Calculated properties

Q: What does r2SCAN+U give for RbCr3F9 [P6/mmm, #191]?
A: The CIELAB lightness is 53, the CIELAB a* is 9, the CIELAB b* (+ yellow, − blue) is 52 and the C*_ab is 53.

Q: What does r2SCAN give for Hf6ZrIn [Amm2, #38]?
A: The CIELAB lightness is 81, the CIELAB a* is -4, the CIELAB b* (+ yellow, − blue) is 10 and the C*_ab is 11.

Q: What does r2SCAN give for Sc3Au5 [P-62m, #189]?
A: The CIELAB lightness is 79, the CIELAB a* is -7, the CIELAB b* (+ yellow, − blue) is 8 and the C*_ab is 11.

Q: What does r2SCAN give for Ni10SnP3 [P-3m1, #164]?
A: The CIELAB lightness is 77, the CIELAB a* is 1, the CIELAB b* (+ yellow, − blue) is 6 and the C*_ab is 6.

Q: What does r2SCAN give for Y2TaMnSi2 [P-4m2, #115]?
A: The CIELAB lightness is 72, the CIELAB a* is 1, the CIELAB b* (+ yellow, − blue) is -2 and the C*_ab is 2.

Task: estimate the r2SCAN result for Sc3TiAs4 [Cmmm, #65].
Answer: CIELAB lightness 71, CIELAB a* -1, CIELAB b* (+ yellow, − blue) 0.00 and C*_ab 1

Task: estimate the r2SCAN result for Mg3In2Sn [Cmmm, #65].
Answer: CIELAB lightness 88, CIELAB a* -2, CIELAB b* (+ yellow, − blue) -7 and C*_ab 7

Task: estimate the r2SCAN result for Sr2Cu3Si2 [C2/m].
Answer: CIELAB lightness 75, CIELAB a* -2, CIELAB b* (+ yellow, − blue) 6 and C*_ab 6

Task: estimate the r2SCAN result for GdMgAg2 [Fm-3m, #225].
Answer: CIELAB lightness 79, CIELAB a* 2, CIELAB b* (+ yellow, − blue) 15 and C*_ab 15

Task: estimate the r2SCAN result for CaScSe2 [P4/nmm, #129].
Answer: CIELAB lightness 36, CIELAB a* -1, CIELAB b* (+ yellow, − blue) -12 and C*_ab 12

Task: estimate the r2SCAN result for GdCoC [P42/mmc].
Answer: CIELAB lightness 74, CIELAB a* 0.00, CIELAB b* (+ yellow, − blue) 2 and C*_ab 2

Task: estimate the r2SCAN result for Ni5PdZn6 [Cmmm, #65].
Answer: CIELAB lightness 80, CIELAB a* -1, CIELAB b* (+ yellow, − blue) 12 and C*_ab 12

Q: What does r2SCAN give for Nb2Ru5GeB2 [P4/mbm, #127]?
A: The CIELAB lightness is 79, the CIELAB a* is -2, the CIELAB b* (+ yellow, − blue) is 2 and the C*_ab is 3.

Q: What does r2SCAN give for LaIr12B6 [R-3m, #166]?
A: The CIELAB lightness is 80, the CIELAB a* is 1, the CIELAB b* (+ yellow, − blue) is 1 and the C*_ab is 1.

Q: What does r2SCAN give for Sr2Ni4Ga3 [Cmce, #64]?
A: The CIELAB lightness is 80, the CIELAB a* is 0.00, the CIELAB b* (+ yellow, − blue) is 7 and the C*_ab is 7.

Task: estimate the r2SCAN result for Nb4NiP [P4/mcc, #124].
Answer: CIELAB lightness 83, CIELAB a* -2, CIELAB b* (+ yellow, − blue) 4 and C*_ab 4

Task: estimate the r2SCAN result for Sc3Ga3Al2 [Cmcm, #63].
Answer: CIELAB lightness 77, CIELAB a* 0.00, CIELAB b* (+ yellow, − blue) 3 and C*_ab 3

Q: What does r2SCAN give for Hf2ReRh [Fm-3m]?
A: The CIELAB lightness is 78, the CIELAB a* is 2, the CIELAB b* (+ yellow, − blue) is 10 and the C*_ab is 10.

Task: estimate the r2SCAN result for Ti4MoC5 [R-3m, #166].
Answer: CIELAB lightness 72, CIELAB a* 1, CIELAB b* (+ yellow, − blue) -3 and C*_ab 3

Q: What does r2SCAN give for SrNi2Sn [Pmma]?
A: The CIELAB lightness is 78, the CIELAB a* is 2, the CIELAB b* (+ yellow, − blue) is 3 and the C*_ab is 4.

Task: estimate the r2SCAN+rVV10 result for Ba2NiAs3 [Fmmm, #69].
Answer: CIELAB lightness 71, CIELAB a* -3, CIELAB b* (+ yellow, − blue) 6 and C*_ab 7

Q: What does r2SCAN give for CaSc3Pt8 [R3m]?
A: The CIELAB lightness is 84, the CIELAB a* is -1, the CIELAB b* (+ yellow, − blue) is 0.00 and the C*_ab is 1.

Task: estimate the r2SCAN result for Sc5HfN6 [C2/m, #12].
Answer: CIELAB lightness 48, CIELAB a* -5, CIELAB b* (+ yellow, − blue) -19 and C*_ab 19

Task: estimate the r2SCAN result for Hf4Ni2SbP [Pm, #6].
Answer: CIELAB lightness 71, CIELAB a* 3, CIELAB b* (+ yellow, − blue) 1 and C*_ab 3